First-principles data

At the r2SCAN level, V5Si3B (P63/mcm) shows an electrical resistivity of a square nanowire 8 nm wide at room temperature (r2SCAN, with any SOC correction) of 48.4 μΩ·cm, a r2SCAN Drude scattering time τ of electrons at room temperature, including any SOC correction of 14.2 fs, a r2SCAN Ziman electron-phonon resistivity at 77 K, SOC-corrected where applicable of 2.78 μΩ·cm, a Drude plasma frequency from r2SCAN, SOC-corrected where applicable of 2.91 eV, a relative increase in electron-phonon resistivity with temperature at room temperature in r²SCAN (spin-orbit correction included, if any) of 0.430 % per K and a r2SCAN electrical resistivity anisotropy ratio (max/min, including any SOC correction) of 1.32. According to HSE06, KMgBO3 (P2_13) (temperature: 300) has a κ_ph at room temperature along the most thermally conductive direction, from the BTE at the HSE06 level of 2.24 W/mK, a κ_L,avg (300 K, isotopically pure, BTE, HSE06) of 2.26 W/mK, a τ_4ph⁻¹/τ_tot⁻¹ for heat-carrying phonons at room temperature (HSE06, Boltzmann equation) of 11.0 %, a thermal-conductivity-weighted median phonon mean free path at room temperature from HSE06 BTE calculations of 12.4 nm, a κ_lat (a axis, 300 K, HSE06 BTE) of 2.24 W/mK and a lattice thermal conductivity along the b axis at room temperature from the Boltzmann transport equation with HSE06 of 2.24 W/mK.